Q: What does derived from the RPA on formation and cohesion (on r²SCAN's orbitals) give for Al9Ca5 [#166]?
A: The RPA-calculated compound formation energy ΔE_f per Ca is -0.86 eV.

Q: What does HSE06 hybrid DFT give for Ca2AsF [Pmmn]?
A: The computed minimum vertical gap between the valence and conduction bands is 1.75 eV.

Task: estimate the r²SCAN+rVV10 result for Mg2CdZnS4 [Pmn21].
Answer: crystallographic density D_x 3.31 g/cc, energy above the lowest-energy combination of other phases 32 meV atom⁻¹ and atomisation energy per atom 3.63 eV per atom

Q: What does DFT-LDA give for cerium nitride (CeN) [#225]?
A: The crystallographic density D_x is 8.39 g/cc, the energy above the lowest-energy combination of other phases is -153 meV atom⁻¹ and the density of states at the Fermi energy is 1.27 per eV per atom.
Measurements on it find a density of 8.08 g/cm³ (B1).

Task: estimate the r2SCAN meta-GGA result for Sr2H3I [P-3m1].
Answer: computed bandgap 2.65 eV

Task: estimate the G0W0 from HSE06 result for Cd4TeSeS2 [I-42m].
Answer: minimum direct G0W0 band gap (HSE06 starting point) 2.04 eV and minimum direct gap minus fundamental gap (G0W0 on HSE06) 0.00 eV

Q: What does HSE06, with r²SCAN's spin-orbit correction give for InCdSbTe [#160]?
A: The computed band-gap energy (E_g) in the PV cell is 0.59 eV.

Task: estimate the r²SCAN+rVV10 result for bismuth scandate (BiScO3) [#161].
Answer: computed bandgap 3.53 eV